Simulation summary

With r²SCAN, we obtain for Hf2Zn2In (space group Cmmm) a single-crystal elastic constant C11 of 197 GPa, a single-crystal elastic constant C12 of 70.1 GPa, a single-crystal elastic constant C13 of 91.7 GPa, a single-crystal elastic constant C22 of 206 GPa, a single-crystal elastic constant C23 of 77.2 GPa and a single-crystal elastic constant C33 of 177 GPa.

With r²SCAN, we obtain for SrNiRhSb2 (space group P4/nmm) a DOS at EF with SOC of 0.60 per eV per atom.